{"formula": "amorphous SiO2 with 4.1 OH per nm²", "case": "tetrakis(dimethylamido)zirconium adsorbed on a full inhibitor layer of bis(dimethylamino)dimethylsilane (bound by SiMe2(NMe2)2 + H* → SiC4H12N* + C2H7N; 2.1 per nm²), less one molecule per cell,, 1.45 nm² cell", "xc": "HSE06-D3(BJ)//r²SCAN+rVV10", "remark": "not checked against measurements; one patch of a glass that a learned potential made; the reference layer relaxed to a lower form; the slab has a lower form", "molecular ΔE_ads (negative for binding) [eV]": -0.92}